DFT results

Ba3SrN2F2 (Cm); HSE06; total magnetic moment per atom: 0.00 μ_B/atom
Y2Ge2O7 (P2_1/m, no. 11); r2SCAN+rVV10; total magnetic moment per atom: 0.00 μ_B/atom
Ti2ScPN (Cmcm, no. 63); r²SCAN; total magnetic moment per atom: 0.00 μ_B/atom
RuZnLaSrO6 (Pc, no. 7); r²SCAN; total magnetic moment per atom: 0.00 μ_B/atom
Dy2Te4SO14 (P-1, no. 2); HSE06+D3 (remark: 4f moments left out); total magnetic moment per atom: 0.00 μ_B/atom
Aurivillius-phase Ta2Bi2CaO9 (Cmc2_1, no. 36); HSEsol; total magnetic moment per atom: 0.00 μ_B/atom
perovskite MnCaO3 (Pnma, no. 62); r2SCAN+U+rVV10; total magnetic moment per atom: 0.00 μ_B/atom
TaAlO4 (Cmmm, no. 65); HSE06; total magnetic moment per atom: 0.00 μ_B/atom
BiSn2Li5 (P-3m1, no. 164); r2SCAN+rVV10; total magnetic moment per atom: 0.00 μ_B/atom
LaNiN3 (C2/m); r²SCAN; total magnetic moment per atom: 0.00 μ_B/atom
Ga3Co2Ca (Cmcm, no. 63); r²SCAN; total magnetic moment per atom: 0.00 μ_B/atom
Ga2Sr3O6 (C2/m, no. 12); r²SCAN; total magnetic moment per atom: 0.00 μ_B/atom